Task: estimate the r²SCAN result for DyPt2Al (P63/mmc).
Answer: first-step O2 uptake by mass 0.9 %

Q: What does r2SCAN+rVV10 give for HgSe3S3 (P-1)?
A: The first-step O2 uptake by mass is 12.0 %.

Task: estimate the r²SCAN result for Bi2S11 (P-1).
Answer: first-step O2 uptake by mass 24.9 %

Task: estimate the r2SCAN+rVV10 result for Te2S7 (C2).
Answer: first-step O2 uptake by mass 23.4 %

Q: What does r2SCAN+rVV10 give for K3Au3SbAs (R3m)?
A: The first-step O2 uptake by mass is 2.0 %.

Task: estimate the r2SCAN+D4 result for Sb2Te3 (C2/m).
Answer: first-step O2 uptake by mass 7.7 %

Task: estimate the r²SCAN result for ZnGeN2 (P-42c).
Answer: first-step O2 uptake by mass 28.9 %

Q: What does r²SCAN give for RbAcCdTe3 (Cmcm)?
A: The first-step O2 uptake by mass is 2.0 %.

Task: estimate the r2SCAN+rVV10 result for LiCuGa2Se4 (Pc).
Answer: first-step O2 uptake by mass 6.1 %

Q: What does r2SCAN+rVV10 give for CsGaS2-mC16 (C2/c)?
A: The first-step O2 uptake by mass is 8.0 %.

Q: What does r2SCAN+rVV10 give for NaBaAs (P4/nmm)?
A: The first-step O2 uptake by mass is 2.3 %.

Task: estimate the r2SCAN+rVV10 result for HgAu2Se2 (P4_12_12).
Answer: first-step O2 uptake by mass 3.5 %